{"formula": "zinc-blende GaSb", "sg": "F-43m", "case": "(110) surface, 12.8 Å film", "xc": "LDA", "average distance from each atom to its closest neighbor [angstrom]": 2.609, "geometric slab thickness excluding atomic radii [angstrom]": 11.23, "minimum atomic pair distance r_min [angstrom]": 2.593}
{"formula": "Ni", "case": "(10-10) film, about 9 Å thick, with Cu for the outermost Ni", "xc": "GGA-PBE", "average distance from each atom to its closest neighbor [angstrom]": 2.476, "geometric thickness (center to center of the outermost atoms) [angstrom]": 7.191, "nearest-neighbour distance from a substitution site to the rest of the slab [angstrom]": 2.500}
{"formula": "ThCr2Si2-type Zn2BaP2", "case": "(1 0 1)-oriented surface, 7.6 Å film", "xc": "GGA-PBEsol", "average distance from each atom to its closest neighbor [angstrom]": 2.546, "geometric slab thickness excluding atomic radii [angstrom]": 6.450, "minimum atomic pair distance r_min [angstrom]": 2.310}
{"formula": "NiRuGe2", "sg": "P2_1", "case": "(1 0 0)-oriented surface, 14.3 Å film", "xc": "GGA-PBE", "average distance from each atom to its closest neighbor [angstrom]": 2.438, "geometric slab thickness excluding atomic radii [angstrom]": 12.90, "minimum atomic pair distance r_min [angstrom]": 2.375}
{"formula": "L12 TiPt3", "sg": "Pm-3m", "case": "(111) surface, 9.0 Å film", "xc": "GGA-PBEsol", "average distance from each atom to its closest neighbor [angstrom]": 2.625, "geometric slab thickness excluding atomic radii [angstrom]": 6.753, "minimum atomic pair distance r_min [angstrom]": 2.586}
{"formula": "ZrTiSi2", "case": "(100) film, about 8 Å thick (on the ordered crystal's own axes), with Hf for the outermost Ti", "xc": "GGA-PBE", "average distance from each atom to its closest neighbor [angstrom]": 2.526, "geometric thickness (center to center of the outermost atoms) [angstrom]": 5.788, "nearest-neighbour distance from a substitution site to the rest of the slab [angstrom]": 2.606}
{"formula": "Zr2Hf2CN3", "sg": "R3m", "case": "(11-20)-oriented surface, 4.8 Å film", "xc": "GGA-PBEsol", "average distance from each atom to its closest neighbor [angstrom]": 2.181, "geometric slab thickness excluding atomic radii [angstrom]": 3.300, "minimum atomic pair distance r_min [angstrom]": 2.102}
{"formula": "TaWMo2", "sg": "Fm-3m", "case": "(110) surface, 6.7 Å film", "xc": "GGA-PBEsol", "average distance from each atom to its closest neighbor [angstrom]": 2.684, "geometric slab thickness excluding atomic radii [angstrom]": 4.454, "minimum atomic pair distance r_min [angstrom]": 2.647}